Simulation summary

Within rev-vdW-DF2, Sc(cyclo[C(CH2)CHCHCHCH])(MeCp)2 adsorbed on Sc/Si-terminated ScSi(010) (axes c < a < b) (remark: an adsorbate's ring lies on the surface, and has nearly left its metal) is found to have a nearest surface Si distance from adsorbate Sc of 2.93 Å, a shortest bond from adsorbate Sc to surface Sc of 3.29 Å, a nearest surface Sc distance from adsorbate C of 2.32 Å, a nearest surface Sc distance from adsorbate H of 2.16 Å, a maximum Sc–C bond distance in the adsorbate of 2.73 Å and a Sc-H bond length of the adsorbed species of 2.28 Å.